NiSiTa (F4̄3m, #216), pressure: 10 GPa
functional: r2SCAN
lowest optical-branch frequency at the BZ center (negative for an imaginary mode): 258.7 cm-1
e-ph coupling constant: 1.329
electron MFP at 300 K: 1.507 nm

In₂Ni (Fm3̄m, #225), (001)-plane biaxial strain: -1%
functional: r2SCAN
lowest optical-branch frequency at the BZ center (negative for an imaginary mode): 134.8 cm-1

CrB2 (R-3m), on the lattice of MoB2
functional: r2SCAN
lowest optical-branch frequency at the BZ center (negative for an imaginary mode): 198.0 cm-1

AuIn₂Zr (P4/mmm, #123)
functional: HSE06
lowest optical-branch frequency at the BZ center (negative for an imaginary mode): 57.14 cm-1